Computed values

Task: estimate the rev-vdW-DF2 result for a bilayer of MoSSe (Se-Mo-S from the bottom) on MoSSe (S-Mo-Se from the bottom) in AbA AbA stacking (out-of-plane pressure of 1 GPa, stacking labeled bottom to top, anions in uppercase) (remark: not checked against measurements; sensitive to the choice of valence shells).
Answer: energy (enthalpy) difference with respect to the AbA BcB configuration 100.29 meV per unit cell and spacing of the atomic planes bounding the van der Waals gap 3.659 Å